Calculated properties

[CCSD(T)//ωB97X-D3(BJ)] reaction GaHCl(g) + e⁻ → GaH⁻(g) + Cl(g) (remark: not checked against measurements): thermodynamic threshold (T = 0 K) = 2.73 eV
[ωB97M-V//ωB97X-D3(BJ)] reaction InF2I(g) + e⁻ → InFI⁻(g) + F(g) (remark: not checked against measurements): thermodynamic threshold (T = 0 K) = 1.18 eV
[ωB97M-V//ωB97X-D3(BJ)] gas-phase dissociative ionization e⁻ + Ga(MeCp)Me → GaMe + MeCp⁺ + 2 e⁻ (remark: not checked against measurements; a ground state's spin is unsure): thermodynamic threshold (T = 0 K) = 9.11 eV
[CCSD(T)//ωB97X-D3(BJ)] dissociative electron attachment to gas-phase ZnF(NH2) producing ZnF⁻ and NH2 (remark: not checked against measurements): thermodynamic threshold (T = 0 K) = 1.68 eV
[CCSD(T)//ωB97X-D3(BJ)] electron-impact fragmentation of GeCl(NH2)3 gas into the cation Ge(NH2)3⁺ and the atomic anion Cl⁻ (remark: not checked against measurements): thermodynamic threshold (T = 0 K) = 6.79 eV
[r2SCAN-D4//ωB97X-D3(BJ)] Mo(CO)5 + Cl⁻ channel of DEA to gaseous MoCl(CO)5 (remark: not checked against measurements): thermodynamic threshold (T = 0 K) = -1.00 eV
[r2SCAN-D4//ωB97X-D3(BJ)] gas-phase ion-pair formation e⁻ + RuMe(CO) → Ru(CO)⁺ + CH3⁻ + e⁻ (remark: not checked against measurements): thermodynamic threshold (T = 0 K) = 10.19 eV
[PBE0-D3(BJ)//ωB97X-D3(BJ)] gas-phase dissociative electron attachment e⁻ + WCl5(OEt) → WCl5⁻ + OEt (remark: not checked against measurements; a structure keeps a stray imaginary mode): thermodynamic threshold (T = 0 K) = -0.58 eV
[PBE0-D3(BJ)//ωB97X-D3(BJ)] gas-phase ion-pair process e⁻ + Si(CF3)F → SiF⁺ + CF3⁻ + e⁻ (remark: not checked against measurements): thermodynamic threshold (T = 0 K) = 8.85 eV
[r2SCAN-D4//ωB97X-D3(BJ)] the gas-phase dissociative ionization e⁻ + RhMeF → RhF⁺ + CH3 + 2 e⁻ (remark: not checked against measurements): thermodynamic threshold (T = 0 K) = 11.28 eV
[B2GP-PLYP-D3(BJ)//ωB97X-D3(BJ)] the gas-phase dissociative ionization e⁻ + ZrHCl → ZrCl + H⁺ + 2 e⁻ (remark: not checked against measurements; a ground state's spin is unsure): thermodynamic threshold (T = 0 K) = 16.65 eV
[CCSD(T)//ωB97X-D3(BJ)] dissociative electron ionisation of an isolated CH2ClI molecule giving neutral CHClI, H⁺ and 2 outgoing electrons: thermodynamic threshold (T = 0 K) = 17.68 eV